{"compound": "CdZnO2", "space_group": "Cmmm", "system": "neutral missing O atom (VO) (next to 2 Zn), 32-atom cell, from the pure elements", "method": "r2SCAN", "formation energy E_f [eV]": 3.41}
{"compound": "SnSiGe2", "space_group": "C222", "system": "neutral Sn-on-Ge antisite defect (SnGe) (site 1 of 2), 24-atom cell, from the pure elements", "method": "PBEsol", "remark": "doubtful: it relaxed to a cell whose proportions differ from the given one's by over 8%", "formation energy E_f [eV]": 0.31}
{"compound": "Zr5Al2Sb", "space_group": "Fmmm", "system": "neutral missing Zr atom (VZr) (14-fold site), 32-atom cell, from the pure elements", "method": "HSE06", "remark": "doubtful: it includes the strain energy of another functional's geometry", "formation energy E_f [eV]": 2.64}
{"compound": "HfAuAl", "space_group": "P63/mmc", "system": "neutral Al vacancy, 36-atom cell, from the pure elements", "method": "r2SCAN", "remark": "doubtful: the cell's symmetry or starting geometry may have kept it from a lower structure", "formation energy E_f [eV]": 1.88}
{"compound": "Y3Sc3IrTe2", "space_group": "P31m", "system": "neutral missing Sc atom (VSc), 27-atom cell, from the pure elements", "method": "PBEsol", "formation energy E_f [eV]": 1.68}
{"compound": "CaNi5Al7", "space_group": "Imm2", "system": "neutral Ca-on-Al antisite defect (CaAl) (next to 5 Al, 2 Ca and 5 Ni), 26-atom cell, from the pure elements", "method": "r2SCAN", "formation energy E_f [eV]": 2.76}
{"compound": "Zn6S3Se2Te", "space_group": "Cm", "system": "neutral S vacancy (site 1 of 3), 36-atom cell, from the pure elements", "method": "LDA", "remark": "doubtful: it includes the strain energy of another functional's geometry", "formation energy E_f [eV]": 4.35}
{"compound": "SnSi7C2", "space_group": "Cm", "system": "neutral missing C atom (VC) (next to 2 Si), 30-atom cell, from the pure elements", "method": "PET-OMAD-S (machine-learned potential)", "formation energy E_f [eV]": 0.89}